PBE0-D3(BJ)//ωB97X-D3(BJ) run on gas-phase ion-pair formation e⁻ + AsCl2(NHtBu) → AsCl(NHtBu)⁺ + Cl⁻ + e⁻ (remark: not checked against measurements) finished: thermochemical threshold E_th(0 K) = 6.57 eV
PBE0-D3(BJ)//ωB97X-D3(BJ) run on electron-induced loss of a singly charged bromine cation from gas-phase C2F5Br leaving neutral C2F5 and 2 free electrons, parent molecule: bromopentafluoroethane finished: thermochemical threshold E_th(0 K) = 14.57 eV
r²SCAN-D4//ωB97X-D3(BJ) run on gas-phase ion-pair formation e⁻ + BH2(NEt2) → BH(NEt2)⁺ + H⁻ + e⁻ (remark: not checked against measurements) finished: thermochemical threshold E_th(0 K) = 9.80 eV
ωB97M-V//ωB97X-D3(BJ) run on gas-phase ion-pair formation e⁻ + InMe2(NMe2) → InMe2⁺ + NMe2⁻ + e⁻ (remark: not checked against measurements) finished: thermochemical threshold E_th(0 K) = 8.04 eV
B2GP-PLYP-D3(BJ)//ωB97X-D3(BJ) run on gas-phase ion-pair formation e⁻ + SnH3(SiMe3) → SnH3⁻ + SiMe3⁺ + e⁻ (remark: not checked against measurements) finished: thermochemical threshold E_th(0 K) = 7.34 eV
ωB97M-V//ωB97X-D3(BJ) run on the gas-phase dissociative electron attachment e⁻ + MeSH → SMe + H⁻, parent molecule: methanethiol (remark: not checked against measurements) finished: thermochemical threshold E_th(0 K) = 2.90 eV
r²SCAN-D4//ωB97X-D3(BJ) run on the gas-phase dissociative electron attachment e⁻ + BMeI → BMe + I⁻ (remark: not checked against measurements) finished: thermochemical threshold E_th(0 K) = -0.08 eV
PBE0-D3(BJ)//ωB97X-D3(BJ) run on the gas-phase dissociative ionization e⁻ + GaMe2Ph → GaMePh⁺ + CH3 + 2 e⁻ (remark: not checked against measurements) finished: thermochemical threshold E_th(0 K) = 8.97 eV
PBE0-D3(BJ)//ωB97X-D3(BJ) run on electron-induced loss of a singly charged bromine cation from gas-phase SOBr2 leaving neutral SOBr and 2 free electrons (remark: not checked against measurements) finished: thermochemical threshold E_th(0 K) = 13.40 eV
CCSD(T)//ωB97X-D3(BJ) run on gas-phase dissociative ionization e⁻ + SiH3Ph → SiH3 + Ph⁺ + 2 e⁻ (remark: not checked against measurements) finished: thermochemical threshold E_th(0 K) = 12.40 eV
PBE0-D3(BJ)//ωB97X-D3(BJ) run on the gas-phase dissociative ionization e⁻ + InH(NH2)2 → In(NH2)2⁺ + H + 2 e⁻ (remark: not checked against measurements) finished: thermochemical threshold E_th(0 K) = 9.54 eV
PBE0-D3(BJ)//ωB97X-D3(BJ) run on electron-induced loss of a singly charged nitrogen cation from gas-phase BrCN leaving neutral CBr and 2 free electrons, parent molecule: cyanogen bromide finished: thermochemical threshold E_th(0 K) = 22.70 eV